Computed values

Task: estimate the RPBE result for a single Fe adatom on Pt(100) (remark: the same calculation in r2SCAN+rVV10 missed its lab check on metal adatoms).
Answer: adsorption energy from the free atom (negative if bound) -4.712 eV

Task: estimate the DFT-PBEsol result for a nitrogen adatom on tantalum (100) (remark: not checked against measurements).
Answer: adsorption energy from the free atom (negative if bound) -8.883 eV

Q: What does r²SCAN+rVV10 give for a single Ir adatom on Al(111) with both in-plane lattice constants reduced by 3% (remark: this method missed its lab check on metal adatoms)?
A: The adsorption energy from the free atom (negative if bound) is -6.547 eV.

Task: estimate the DFT-PBEsol result for a single Pt adatom on Cu(110) under 1.5% of biaxial compression (remark: the same calculation in r2SCAN+rVV10 missed its lab check on metal adatoms).
Answer: adsorption energy from the free atom (negative if bound) -6.030 eV

Task: estimate the r²SCAN+rVV10 result for an isolated W adatom on Mo(110) whose top layer contains Pd at a fraction of 1/4 (remark: this method missed its lab check on metal adatoms; the added element's arrangement is assumed).
Answer: adsorption energy from the free atom (negative if bound) -6.409 eV

Task: estimate the DFT-PBEsol result for a single Sn adatom on monolayer h-BN (remark: the same calculation in r2SCAN+rVV10 missed its lab check on metal adatoms).
Answer: adsorption energy from the free atom (negative if bound) -0.490 eV